Simulation summary

| compound | space group | system | functional | remark | result |
|---|---|---|---|---|---|
| SiBCN glass (H atomic fraction 8%, model stoichiometry Si₂₈B₂₄N₅₄C₈H₁₀) | - | one Kr atom, lowest-energy site in one cell, centered 3.1 Å from the nearest atom of the pristine glass, shortest contact Kr–H 3.17 Å | r2SCAN+rVV10 | not checked against measurements; the glass is a bond-switching model; bonds of the glass change; counted from a lower form of the glass | solution energy (from the free gas, negative if bound) -0.29 eV; zero-point correction to the solution energy 0.01 eV |
| an extra Ir atom in amorphous SiO2 | - | charge +1, Fermi level at mid-gap, mean over cells' lowest sites | r2SCAN meta-GGA | not checked against measurements; a learned potential made the glass | solution energy (against bulk Ir) 5.58 eV; solution energy (against a free Ir atom) -1.52 eV |
| amorphous Si₂N₂O with one added Co atom | - | q = 0, ensemble mean over amorphous models, lowest-energy site in each | DD-PBE0 on r2SCAN geometries | not checked against measurements; a learned potential made the glass; the guest binds to a flaw of the glass in some cells; the glass settled further in some cells; this method may prefer other sites | solution energy (against a free Co atom) -1.88 eV |
| Pd | Fm3̄m, No. 225 | vacancy-trapped oxygen, O coordination: 3 Pd, incl. E_f(vacancy), O source: O₂ gas | RPBE on rescaled r2SCAN geometries | not checked against measurements; run without spin, though r2SCAN would give the crystal moments | solution energy (without zero-point energy) 1.21 eV; solution energy (with zero-point energy from r2SCAN) 1.23 eV |